Calculated properties

r²SCAN+rVV10 predicts that NiC4N4H4 (space group C2/m, No. 12) has a magnetic moment of 0.00 Bohr magnetons per atom. DD-RSH-CAM with spin-orbit coupling predicts that Cd3BeS4 (space group I-42m) has a computed smallest vertical gap relative to the band gap Eg, both from DD-RSH-CAM of 0.00 eV. PBE predicts that LaCuSeS (space group Pnma, No. 62) has an atomic volume of 25.2 Å3/atom. r2SCAN predicts that LiRh2P2 (space group I4/mmm, No. 139) has a magnetic moment of 0.00 Bohr magnetons per atom. r2SCAN predicts that Ti3Ta6C7Br2 (space group P3m1, No. 156) has a ρ_calc of 10.34 g/cm3, an energy relative to competing phases of 40 meV/atom, a cohesive energy of 7.43 eV atom⁻¹ and an electronic DOS g(EF) of 0.27 per eV per atom. r²SCAN+rVV10 gives CsInI2 (space group Fm-3m) a ρ_calc of 5.04 g/cm3 and a cohesive energy of 2.69 eV atom⁻¹. r²SCAN+rVV10 gives Sn5Sb2Te8 (space group P-3m1, No. 164) an enthalpy of formation of -0.22 eV atom⁻¹. r²SCAN+rVV10 gives Cs2KAuF6 (space group I4/mmm, No. 139) an atomic volume of 20.0 Å3/atom. r²SCAN+rVV10 predicts that KMnHO (space group Cmce, No. 64) has a max. atomic moment of 3.33 Bohr magnetons, a μ0M of 0.00 T and a FM stabilisation energy against the most favourable competing order of -270 meV per magnetic atom. r2SCAN gives YScPt (space group Pnma, No. 62) a magnetic moment of 0.00 Bohr magnetons per atom. r²SCANh predicts that double perovskite barium lutetium tantalate has a magnetic moment of 0.00 Bohr magnetons per atom. r²SCAN+rVV10 gives RbMn4AsS3 (space group I4mm) an atomic volume of 21.5 Å3/atom.